Computed values

rev-vdW-DF2//r2SCAN+rVV10 gives the etch step (*O)2SiF(OH) + HF(g) + H2O(g) → (*O)SiF2(OH) + *OH + H2O(g) (HF breaking the Si-O back bond, with H2O as the proton's relay) on hydroxylated α-quartz SiO₂(0001) surface with a geminal silanol density of 9.7 OH/nm² (periodic surface cell, 1.44 nm² in area) (remark: not checked against measurements; a better way to the gas may need less) a desorption energy of the volatile product of 0.57 eV.

RPBE//r2SCAN+rVV10 gives the etch step (*Si)2(*SiH)Si(NH2) + HF(g) + H2O(g) → (*Si)(*SiH)SiF(NH2) + *SiH + H2O(g) (HF breaking the Si-Si back bond, with H2O as the proton's relay) on silicon (100)-(2×1) surface whose dimers each carry one NH₂ and one H, with NH₂ always on the same side of the row (simulation box with 1.18 nm² in-plane area) (remark: not checked against measurements; a better way to the gas may need less) a desorption energy E_des of the volatile product of -0.03 eV.